Calculated properties

With LAK on r2SCAN geometries, we obtain for an O atom (bonded to 3 Ga; 2.69 Å from the defect) at an O vacancy holding one H (charge +1; as H on metal; the missing O was bonded to 4 Ga; nearest metals Ga at 1.9 Å, Ga at 2.2 Å, Ga at 2.3 Å, Ga at 2.5 Å and Ga at 3.3 Å) in amorphous indium gallium oxide with an atomic In:Ga ratio of 1:5 (remark: such values missed their lab check; a learned potential made the glass) a quadrupole coupling C_Q of ¹⁷O of 5.89 MHz. With r²SCAN, we obtain for Cu incorporated on the Ti sublattice (Cu_Ti) in rutile titanium dioxide (overall spin moment 1 μB when the defect charge is -2, 0 μB when it is -3) (remark: depends on the cell's size; the host also self-traps holes; such values missed their lab check) an emission width at 0 K (hole capture at charge -3) of 0.45 eV. Calculations on a W–vacancy defect pair (W_Hf–V_O) in monoclinic hafnium oxide (charge +2, spin 1, on the O site with 3 Hf at a mean 2.08 Å, about C1 symmetry, nucleus: W with 6 O at 1.93 to 2.23 Å, part of the defect and with the most spin) with PBEsol on HSE06 geometries (remark: transition-metal guests' couplings missed their lab check; the orbital term is left out, and may be large; the isotropic part lacks core polarization) yield an axial ¹⁸³W hyperfine coupling b (A∥ = a + 2b) of 14.1 MHz. With optB86b-vdW on r2SCAN geometries, we obtain for Sc on Nb's site in NbN (space group P-6m2) (rich limits set by the pure elements or spontaneous vacancies, ignoring other compounds) (remark: not checked against measurements) a solution energy (Nb-rich, Sc from bulk Sc) of -0.24 eV and a solution energy (N-rich, Sc from bulk Sc) of -2.91 eV.